Computed values

rev-vdW-DF2 predicts that the reaction Zr(CH3O)(MeCp)(CH3)* → Zr(CH3O)(MeCp)* + CH3* on Si-terminated ZrSi2(021) (axes c < a < b) (remark: DFT didn't follow the whole path) has a Zr-C distance in the transition state (breaking bond) of 2.69 Å, a magnitude of the transition state's imaginary frequency (rigid slab) of 64 cm-1, a net Bader charge on the adsorbate in the transition state of -0.08 e and a zero-point correction to the forward barrier of 0.02 eV.

rev-vdW-DF2 gives the reaction Zr(MeCp)* → Zr* + (MeCp)* on Al-terminated D023-ZrAl3(110) a Zr-C distance in the transition state (breaking bond) of 3.85 Å, a magnitude of the transition state's imaginary frequency (rigid slab) of 48 cm-1, a net Bader charge on the adsorbate in the transition state of -0.07 e and a zero-point correction to the forward barrier of -0.06 eV.